{"formula": "Ta4NiIr7 intermetallic", "sg": "C2/m, No. 12", "xc": "r²SCAN+rVV10", "formation energy from the elements [eV/atom]": -0.65}
{"formula": "InGa3As2P2", "sg": "Amm2, No. 38", "xc": "GGA-PBEsol", "formation energy from the elements [eV/atom]": -0.29}
{"formula": "LaAgMg5", "sg": "P4/mmm", "xc": "r²SCAN", "formation energy from the elements [eV/atom]": -0.06}
{"formula": "Cs4H3F", "sg": "I4/mmm, No. 139", "xc": "r²SCAN", "formation energy from the elements [eV/atom]": -0.91}
{"formula": "Hf2Ti2CN3", "sg": "Cmmm, No. 65", "xc": "HSE", "remark": "doubtful: it includes the strain energy of another functional's geometry", "formation energy from the elements [eV/atom]": -1.59}
{"formula": "Mg2Sc3Cu intermetallic", "sg": "P4/mmm, No. 123", "xc": "HSE", "remark": "doubtful: it includes the strain energy of another functional's geometry", "formation energy from the elements [eV/atom]": -0.12}
{"formula": "Sc2InAuO6 (scandium indium gold oxide)", "sg": "P-1, No. 2", "xc": "MACE-MPA-0 (machine-learned potential)", "formation energy from the elements [eV/atom]": -2.28}
{"formula": "CaIr2SiP", "sg": "I4mm, No. 107", "xc": "optB88-vdW", "formation energy from the elements [eV/atom]": -0.91}
{"formula": "VW3", "sg": "Immm", "xc": "r²SCAN", "formation energy from the elements [eV/atom]": -0.09}
{"formula": "HfIr intermetallic", "sg": "P4/mmm, No. 123", "xc": "RPA@r²SCAN", "formation energy from the elements [eV/atom]": -0.91, "experiment": "HfIr (phase not stated): formation enthalpy -196.1 kJ/mol (crystal structure not reported)"}
{"formula": "Y2Co2RhSi", "sg": "C2/m", "xc": "HSE", "formation energy from the elements [eV/atom]": -0.45}
{"formula": "Pt5InP", "sg": "P4/mmm", "xc": "OFR2", "formation energy from the elements [eV/atom]": -0.46}